First-principles data

Within LMBJ, rhombohedral CO₂ (space group R-3c) (1 GPa) is found to have a theoretical VBM–CBM gap of 9.87 eV. Within HSEsol, orthorhombic AgRu (space group Pmma) is found to have a V/N of 15.2 Å³ per atom. Au8Sn (space group I4/mmm) (on the lattice of Pt8Sn) was studied in r2SCAN, where its minimum optical phonon frequency ω_min at the Γ point (imaginary modes negative) equals 77.09 1/cm. tetragonal Si₃GeSn₂ (space group I-4m2) was studied in PET-OMAD-S (machine-learned potential), where its elastic modulus C44 equals 41.69 GPa, its Voigt-Reuss-Hill Poisson ratio ν_VRH equals 0.276, its calculated Vickers hardness (empirical relation) equals 4.976 GPa, its polycrystalline longitudinal elastic wave velocity vl equals 4.931 km s⁻¹, its transverse sound velocity vt of the polycrystalline aggregate equals 2.743 km s⁻¹ and its θD from the mean sound velocity equals 311.4 K. cubic ZnCu₂Sc (space group Fm-3m) was studied in r2SCAN, where its formation energy from the elements equals -0.27 eV/atom. Within r2SCAN, Si2CGe (space group Fmm2) (-2.4% uniaxial strain along [001]) is found to have a minimum optical phonon frequency ω_min at the Γ point (imaginary modes negative) of 159.5 1/cm. Heusler TiCo2Al (space group Fm-3m) (+2% uniaxial strain along [110], other dimensions held) was studied in r2SCAN, where its minimum optical phonon frequency ω_min at the Γ point (imaginary modes negative) equals 222.3 1/cm. L12 Cu₃Pt (+1.2% isotropic strain within the (001) plane) was studied in PBEsol, where its V/N equals 12.4 Å³ per atom. Within PET-OMat-S (machine-learned potential), cubic PbSiO₃ (space group Pm-3m) (-1.5% isotropic strain within the (001) plane) is found to have an E_strained − E_unstrained of 3.809 meV atom⁻¹ and a mean in-plane stress (negative in compression) of -3.904 GPa. Within SG4, cubic CuPt₆Mg (space group Fm-3m) is found to have a formation energy from the elements of -0.32 eV/atom. Within N12-SX, cubic PtV₇ (space group Im-3m) is found to have a N(E) within ~0.2 eV of EF of 0.644 states/eV per atom. CsGeSbI6 (space group P312) (at 2 GPa) was studied in HSE06 (remark: without LO-TO splitting), where its highest-frequency Γ mode without LO–TO splitting equals 172 1/cm. WPt3S8 (space group P-3m1) was studied in r2SCAN+rVV10, where its formation energy from the elements equals -0.52 eV/atom. Within PBEsol, Zr2ZnGa (space group P4/mmm) is found to have a θD from the mean sound velocity of 311.2 K. BaSrZn4 (space group P6/mmm) was studied in HSE06, where its N(E) within ~0.2 eV of EF equals 0.706 states/eV per atom. Within r2SCAN+rVV10, TaNi5 (space group F-43m) is found to have a N(E) within ~0.2 eV of EF of 0.700 states/eV per atom. Ba2AlTaO6 (space group Fm-3m) (at 5 GPa) was studied in LDA, where its V/N equals 12.0 Å³ per atom. Within r2SCAN, BeZn3Se2Te2 (space group Pmm2) is found to have a longest center-to-vertex distance in the Te coordination polyhedron of 2.608 Å. Within LDA, monoclinic BiScKCsTe₄ (space group P2/m) (remark: doubtful) is found to have an electron effective mass m* of 0.21 m_0. trigonal Zn₂STe (space group P3m1) (+3% uniaxial deformation along [0001]) was studied in PBEsol on HSE06 bands + SOC, where its directionally averaged electron mobility at 300 K equals 317.0 cm² V⁻¹ s⁻¹, its electron mobility along the stress direction at 300 K equals 425.7 cm² V⁻¹ s⁻¹, its mean transverse electron mobility (⊥ to the loading axis, 300 K) equals 262.7 cm² V⁻¹ s⁻¹, its Tr(μh)/3 at T = 300 K equals 99.44 cm² V⁻¹ s⁻¹, its 300 K mobility of holes in the loading direction equals 18.74 cm² V⁻¹ s⁻¹ and its mean transverse hole mobility μh (⊥ loading axis, T = 300 K) equals 139.8 cm² V⁻¹ s⁻¹. Within PBEsol, layered hexagonal MoMgN₂ (+4.5% isotropic strain within the (10-10) plane) is found to have an E_strained − E_unstrained of 62.53 meV atom⁻¹ and a mean in-plane stress (negative in compression) of 21.39 GPa. Within MACE-MPA-0 (machine-learned potential), tetragonal ZnPt₄ (space group I4/m) is found to have a bulk modulus of 211 GPa. V2GaC (space group P63/mmc) (+1.2% uniaxial strain along [11-20]) was studied in PET-OMat-S (machine-learned potential), where its minimum optical phonon frequency ω_min at the Γ point (imaginary modes negative) equals 100.9 1/cm. hexagonal AlRu₅ (space group P-62m) was studied in PET-OMat-S (machine-learned potential), where its formation energy from the elements equals -0.07 eV/atom.